According to r2SCAN, BiAuPd6Ba2 (R-3) has a mean net atomic charge of Ba from Bader analysis of 1.32 e, a mean net atomic charge of Pd from Bader analysis of -0.39 e, a mean net atomic charge of Au from Bader analysis of -0.53 e and a mean net atomic charge of Bi from Bader analysis of 0.21 e.
According to r2SCAN, NiAs-type MgSe (P63/mmc) has a mean net atomic charge of Mg from Bader analysis of 1.69 e and a mean net atomic charge of Se from Bader analysis of -1.69 e.
According to r2SCAN, Cu2Ti3Hf2 (R3m) has a mean net atomic charge of Hf from Bader analysis of 0.88 e, a mean net atomic charge of Ti from Bader analysis of 0.38 e and a mean net atomic charge of Cu from Bader analysis of -1.45 e.
At the r2SCAN level, Zn4Ag4Sc3 (Immm) shows a mean net atomic charge of Sc from Bader analysis of 1.53 e, a mean net atomic charge of Ag from Bader analysis of -0.74 e and a mean net atomic charge of Zn from Bader analysis of -0.41 e.
At the r2SCAN+rVV10 level, SnAgSe (P2_1/c) shows a mean net atomic charge of Ag from Bader analysis of 0.05 e, a mean net atomic charge of Sn from Bader analysis of 0.68 e and a mean net atomic charge of Se from Bader analysis of -0.73 e.
According to r2SCAN, La2PdAl7 (I41md) has a mean net atomic charge of La from Bader analysis of 1.38 e, a mean net atomic charge of Pd from Bader analysis of -2.92 e and a mean net atomic charge of Al from Bader analysis of 0.02 e.
According to r2SCAN, Ce2Pt8P (Amm2) has a mean net atomic charge of Ce from Bader analysis of 1.76 e, a mean net atomic charge of Pt from Bader analysis of -0.47 e and a mean net atomic charge of P from Bader analysis of 0.23 e.
At the r2SCAN level, V6MnIn (Pm-3) shows a mean net atomic charge of V from Bader analysis of 0.34 e, a mean net atomic charge of Mn from Bader analysis of -0.88 e and a mean net atomic charge of In from Bader analysis of -1.13 e.